Simulation summary

1. amorphous In-Ga-Zn oxide (In:Ga:Zn = 1:1:2), Ga atom (bonded to 4 O; 2.29 Å from the defect) at interstitial H (charge -1; as a hydroxyl; nearest metals Ga at 2.3 Å, Zn at 2.5 Å, Ga at 2.5 Å, Ga at 2.8 Å and Zn at 3.0 Å): LAK on r2SCAN geometries (remark: such values missed their lab check; a learned potential made the glass; metals trap two of the electrons, and in HSE06 such forms are almost never as stable as charge +1; includes a lasting rearrangement of the glass) quadrupole coupling C_Q of ⁷¹Ga 11.9 MHz
2. hydroxylated α-Al2O3(0001) (15.3 bridging OH/nm²), band of the torsion of CH3 bonded to Si (mixed with the skeletal bend at OH bonded to two Al; skeletal bend at Al bonded to six O; 4 modes per cell) at the reacting site before the step O-SiMe3* + AlMe3 → O-AlMe2* + SiMe4 (earlier: SiMe3(NMe2) binds at O-H and loses NMe2 as HNMe2), in-plane cell area of 1.4 nm²: PBEsol (remark: not checked against measurements; less sure, as it couples to atoms that were held; rough, from few k-points) infrared intensity (per cell, summed over both in-plane directions) 27 km/mol